compound; system; functional; remark; stable charge q for E_F at the VBM of monoclinic ZrO2 [e]; equilibrium charge state q for E_F at the monoclinic ZrO2 CBM [e]
an O vacancy near the interface of monoclinic ZrO2(001) on amorphous SiO2; 0.5 Å into the monoclinic ZrO2 from interface 2, at a site bonded to 1 Si + 2 Zr; hybrid DFT (HSE06); "one site in one model; shallow levels aren't counted; a nearby site is lower; a lower state of another sort isn't counted"; 2; 0.00